{"formula": "monoclinic K₂FrI₂Br", "sg": "Cm, no. 8", "case": "using the FrRb₂I₂Br cell parameters", "xc": "HSE06", "calculated smallest direct gap [eV]": 4.489}